Simulation summary

We ran r2SCAN on HSE06 geometries on the Zn-Sn pair (Zn$_{Si}$–Sn$_{Si}$) in Si-I (charge -1, spin 1/2, about C3v symmetry, nucleus: Si with 3 Si at 2.34 to 2.35 Å and 1 Sn at 2.53 Å, 2.53 Å from the atom with the most spin, mean of 3 alike) (remark: the isotropic part lacks core polarization) and found that its isotropic ²⁹Si hyperfine parameter A$_{iso}$ is -6.61 MHz and its axial spin-dipolar term b of the ²⁹Si A-tensor (A∥ = a$_{iso}$ + 2b) is -3.58 MHz.